Computed values

r²SCAN gives Cs2HfPCl (space group P-6m2) a density of 4.236 g/cm³, a mean distance to the nearest neighbour of 3.070 Å, a lattice constant a of 4.414 Å, a lattice constant c of 11.87 Å and a mean distance from the Hf site to its 3 nearest neighbours of 2.548 Å. GGA-PBEsol gives SiSn (space group Cm) a density of 4.602 g/cm³, a mean distance to the nearest neighbour of 2.481 Å, a lattice constant a of 13.96 Å, a lattice constant b of 4.190 Å, a lattice constant c of 5.990 Å and a β of the conventional cell of 114.9 °. GGA-PBEsol predicts that SnC2O6 (space group C2) has a density of 4.456 g/cm³, a mean distance to the nearest neighbour of 1.446 Å, a lattice constant a of 8.639 Å, a lattice constant b of 4.079 Å, a lattice constant c of 5.050 Å and a β of the conventional cell of 91.28 °. GGA-PBE gives the Co-Ni-Al compound Co3NiAl4 (space group Im-3m) a density of 6.060 g/cm³, a mean distance to the nearest neighbour of 2.481 Å, a lattice constant a of 5.731 Å and a mean distance from the Al site to its 8 nearest neighbours of 2.481 Å.